Calculated properties

With LAK, we obtain for rhombohedral InSbGeTe4 [R3m, no. 160] (remark: doubtful: it includes the strain energy of another functional's geometry) a heat of formation of -0.08 eV atom⁻¹.